Computed values

At the RPBE on r2SCAN geometries level, the recoil ejection of Hf from the surface of rearranged form of bare monoclinic HfO2(001) (kick 50° from the outward normal at a random open azimuth to the Hf atom, which has 5 Hf-O bonds to the surface and lies 0.92 Å below the highest atom, 1.06 nm² cell at 0 K) (remark: not checked against measurements) shows a frozen-atom removal energy (to take neutral Hf far away with every atom frozen) of 21.19 eV.
At the PBEsol on r2SCAN geometries level, the recoil ejection of H from the surface of Si(110), with one H on each top Si atom, then modified (added HCl: 1.6 per nm²) (kick along the outward normal to the H atom, which has 1 H-Si bond to the surface and lies 1.12 Å below the highest atom, 1.25 nm² cell at 0 K) (remark: the same calculation in r2SCAN missed its lab check on differences between elements' cohesive energies) shows a frozen-atom removal energy (to take neutral H far away with every atom frozen) of 3.67 eV.